Simulation summary

With GGA-PBE, we obtain for PtNiGeSi (Pmn21) a mean atomic volume of 14.7 Å³ per atom.

With GGA-PBEsol, we obtain for ScYCe2O6 (P3m1) (under +1.5% shear between [0001] and [1-100]) a mean nearest-neighbour distance of 2.227 Å, a shortest O nearest-neighbour distance of 2.021 Å and a maximum distance from O to its first-shell neighbors of 3.036 Å.